Computed values

With PBEsol, we obtain for the point defect V<sub>Ni</sub><sup>0</sup> (site 2 of 2) in Al<sub>5</sub>Ni<sub>3</sub>Co<sub>2</sub> (P4/mmm, tetragonal) (40-atom cell) a mean radial shift ⟨Δr⟩ of the defect's first neighbours (negative if inward) of -0.065 angstrom and a largest displacement of a host atom of 0.065 angstrom. With r2SCAN, we obtain for the point defect V<sub>Ru</sub><sup>0</sup> (12-fold site) in Ru<sub>7</sub>Zr<sub>4</sub>Ge<sub>6</sub> (Im-3m, cubic) (34-atom cell) a mean radial shift ⟨Δr⟩ of the defect's first neighbours (negative if inward) of -0.026 angstrom and a largest displacement of a host atom of 0.093 angstrom. Calculations on the point defect V<sub>Al</sub><sup>0</sup> (site 3 of 4) in Al<sub>9</sub>NbTi<sub>2</sub> (Immm, orthorhombic) (36-atom cell) with r2SCAN yield a mean radial shift ⟨Δr⟩ of the defect's first neighbours (negative if inward) of -0.029 angstrom and a largest displacement of a host atom of 0.084 angstrom. Calculations on the point defect V<sub>Te</sub><sup>0</sup> (3-fold site) in SnTi<sub>4</sub>Te<sub>8</sub> (I-4m2, tetragonal) (26-atom cell) with r2SCAN yield a mean radial shift ⟨Δr⟩ of the defect's first neighbours (negative if inward) of -0.211 angstrom and a largest displacement of a host atom of 0.260 angstrom. With r2SCAN, we obtain for the point defect Ta<sub>Na</sub><sup>0</sup> in TaSr<sub>3</sub>NaO<sub>6</sub> (R-3c, rhombohedral) (44-atom cell) a mean radial shift ⟨Δr⟩ of the defect's first neighbours (negative if inward) of -0.111 angstrom and a largest displacement of a host atom of 0.116 angstrom. With r2SCAN, we obtain for a neutral Pd vacancy (site 3 of 4) in Ca2MnPd9 (P4/mmm) (24-atom cell) a mean radial shift ⟨Δr⟩ of the defect's first neighbours (negative if inward) of 0.009 angstrom and a largest displacement of a host atom of 0.027 angstrom. With r2SCAN, we obtain for the point defect Al<sub>Rh</sub><sup>0</sup> (site 1 of 2) in Al<sub>4</sub>CuRh<sub>3</sub> (Pmmm, orthorhombic) (32-atom cell) a mean radial shift ⟨Δr⟩ of the defect's first neighbours (negative if inward) of 0.105 angstrom and a largest displacement of a host atom of 0.146 angstrom. With r2SCAN, we obtain for the point defect Hg<sub>Cd</sub><sup>0</sup> (next to 3 S and 1 Te) in HgCd<sub>4</sub>S<sub>3</sub>Te<sub>2</sub> (Cm, monoclinic) (30-atom cell) a mean radial shift ⟨Δr⟩ of the defect's first neighbours (negative if inward) of 0.022 angstrom and a largest displacement of a host atom of 0.052 angstrom. Calculations on the point defect Ge<sub>Ni</sub><sup>0</sup> in RuNiBaGe<sub>2</sub> (I-4m2, tetragonal) (25-atom cell) with r2SCAN yield a mean radial shift ⟨Δr⟩ of the defect's first neighbours (negative if inward) of 0.182 angstrom and a largest displacement of a host atom of 0.183 angstrom. With r2SCAN, we obtain for a neutral Y-on-Sc antisite (site 2 of 3) in YSc3In3N7 (Cm) (42-atom cell) a mean radial shift ⟨Δr⟩ of the defect's first neighbours (negative if inward) of 0.075 angstrom and a largest displacement of a host atom of 0.087 angstrom. Calculations on the point defect V<sub>Mn</sub><sup>0</sup> in Al<sub>5</sub>Mn (P-62m, hexagonal) (36-atom cell) with r2SCAN (remark: doubtful) yield a mean radial shift ⟨Δr⟩ of the defect's first neighbours (negative if inward) of 0.035 angstrom and a largest displacement of a host atom of 0.042 angstrom. Calculations on the point defect V<sub>Zn</sub><sup>0</sup> (4-fold site) in Ga<sub>5</sub>Zn<sub>3</sub>Sr<sub>2</sub> (P-4m2, tetragonal) (30-atom cell) with r2SCAN yield a mean radial shift ⟨Δr⟩ of the defect's first neighbours (negative if inward) of -0.029 angstrom and a largest displacement of a host atom of 0.198 angstrom. With r2SCAN, we obtain for the point defect Al<sub>Ge</sub><sup>0</sup> in Al<sub>5</sub>Ge (Cmmm, orthorhombic) (36-atom cell) a mean radial shift ⟨Δr⟩ of the defect's first neighbours (negative if inward) of -0.025 angstrom and a largest displacement of a host atom of 0.026 angstrom. With r2SCAN, we obtain for a neutral Rh vacancy in Mg4Rh2PtAu (R-3m) (32-atom cell) a mean radial shift ⟨Δr⟩ of the defect's first neighbours (negative if inward) of -0.023 angstrom and a largest displacement of a host atom of 0.047 angstrom. Calculations on the point defect C<sub>Bi</sub><sup>0</sup> in MgLa<sub>2</sub>CBi (P4/mmm, tetragonal) (40-atom cell) with r2SCAN yield a mean radial shift ⟨Δr⟩ of the defect's first neighbours (negative if inward) of -0.151 angstrom and a largest displacement of a host atom of 0.342 angstrom. With r2SCAN, we obtain for the point defect Fe<sub>V</sub><sup>0</sup> in FeV<sub>3</sub>Ti<sub>2</sub> (R-3m, rhombohedral) (24-atom cell) a mean radial shift ⟨Δr⟩ of the defect's first neighbours (negative if inward) of -0.026 angstrom and a largest displacement of a host atom of 0.066 angstrom. Calculations on the point defect Mg<sub>Cu</sub><sup>0</sup> in CuMg<sub>7</sub>O<sub>8</sub> (P4/mmm, tetragonal) (64-atom cell) with r2SCAN yield a mean radial shift ⟨Δr⟩ of the defect's first neighbours (negative if inward) of -0.031 angstrom and a largest displacement of a host atom of 0.071 angstrom. With r2SCAN, we obtain for a neutral Fe vacancy in MgLa2FeO6 (R-3) (40-atom cell) a mean radial shift ⟨Δr⟩ of the defect's first neighbours (negative if inward) of 0.159 angstrom and a largest displacement of a host atom of 0.448 angstrom. With r²SCAN+rVV10, we obtain for a neutral Mo-on-Te antisite (site 4 of 7) in TiMo3STe7 (Pm) (24-atom cell) a mean radial shift ⟨Δr⟩ of the defect's first neighbours (negative if inward) of -0.151 angstrom and a largest displacement of a host atom of 0.161 angstrom. With r2SCAN, we obtain for a neutral I vacancy (4-fold site) in Na2YAgI6 (R3) (30-atom cell) a mean radial shift ⟨Δr⟩ of the defect's first neighbours (negative if inward) of -1.502 angstrom and a largest displacement of a host atom of 2.048 angstrom. With r2SCAN, we obtain for the point defect V<sub>Al</sub><sup>0</sup> (next to 8 Ru) in Al<sub>3</sub>Ru<sub>4</sub>B<sub>2</sub> (P4/mmm, tetragonal) (36-atom cell) a mean radial shift ⟨Δr⟩ of the defect's first neighbours (negative if inward) of -0.026 angstrom and a largest displacement of a host atom of 0.062 angstrom. Calculations on the point defect La<sub>Zn</sub><sup>0</sup> in Pb<sub>3</sub>ZnLa<sub>5</sub> (P6<sub>3</sub>/mcm, hexagonal) (36-atom cell) with r2SCAN yield a mean radial shift ⟨Δr⟩ of the defect's first neighbours (negative if inward) of 0.227 angstrom and a largest displacement of a host atom of 0.392 angstrom. Calculations on the point defect V<sub>Ti</sub><sup>0</sup> in Ti<sub>2</sub>ZrHf<sub>2</sub>S<sub>10</sub> (P-3m1, trigonal) (45-atom cell) with r²SCAN+D3(BJ) yield a mean radial shift ⟨Δr⟩ of the defect's first neighbours (negative if inward) of -0.157 angstrom and a largest displacement of a host atom of 0.815 angstrom. Calculations on a neutral Ru vacancy (next to 6 Ru and 8 Ta) in Ta2Ru3 (I4/mmm) (25-atom cell) with r2SCAN yield a mean radial shift ⟨Δr⟩ of the defect's first neighbours (negative if inward) of -0.033 angstrom and a largest displacement of a host atom of 0.073 angstrom. Calculations on a neutral vanadium antisite on the iron site in FeMoV<sub>2</sub> (P4/mmm, tetragonal) (32-atom cell) with r2SCAN yield a mean radial shift ⟨Δr⟩ of the defect's first neighbours (negative if inward) of 0.016 angstrom and a largest displacement of a host atom of 0.036 angstrom. With r2SCAN, we obtain for the point defect V<sub>Ge</sub><sup>0</sup> in Ti<sub>3</sub>GeO<sub>8</sub> (P-4m2, tetragonal) (48-atom cell) a mean radial shift ⟨Δr⟩ of the defect's first neighbours (negative if inward) of 0.081 angstrom and a largest displacement of a host atom of 0.303 angstrom. With r2SCAN, we obtain for the point defect V<sub>In</sub><sup>0</sup> (12-fold site) in In<sub>7</sub>Pt<sub>2</sub>Ca (I4/mmm, tetragonal) (30-atom cell) a mean radial shift ⟨Δr⟩ of the defect's first neighbours (negative if inward) of -0.034 angstrom and a largest displacement of a host atom of 0.067 angstrom. With r2SCAN, we obtain for the point defect V<sub>N</sub><sup>0</sup> (4-fold site) in Ca<sub>3</sub>Li<sub>4</sub>Si<sub>2</sub>N<sub>6</sub> (C2/m, monoclinic) (30-atom cell) a mean radial shift ⟨Δr⟩ of the defect's first neighbours (negative if inward) of 0.049 angstrom and a largest displacement of a host atom of 0.265 angstrom. With r2SCAN, we obtain for the point defect V<sub>Ru</sub><sup>0</sup> (next to 8 Ti) in GaRu<sub>3</sub>Ti<sub>2</sub> (P4/mmm, tetragonal) (24-atom cell) a mean radial shift ⟨Δr⟩ of the defect's first neighbours (negative if inward) of 0.000 angstrom and a largest displacement of a host atom of 0.042 angstrom. Calculations on the point defect P<sub>Nb</sub><sup>0</sup> in RhNbP (Pnma, orthorhombic) (24-atom cell) with r2SCAN yield a mean radial shift ⟨Δr⟩ of the defect's first neighbours (negative if inward) of 0.016 angstrom and a largest displacement of a host atom of 0.332 angstrom. Calculations on the point defect V<sub>Cu</sub><sup>0</sup> in ZnCuNiZr (F-43m, cubic) (32-atom cell) with r2SCAN yield a mean radial shift ⟨Δr⟩ of the defect's first neighbours (negative if inward) of -0.079 angstrom and a largest displacement of a host atom of 0.234 angstrom. Calculations on a neutral Co-on-Pt antisite in Fe2Co2PtNi (P3m1) (36-atom cell) with r2SCAN yield a mean radial shift ⟨Δr⟩ of the defect's first neighbours (negative if inward) of -0.048 angstrom and a largest displacement of a host atom of 0.164 angstrom.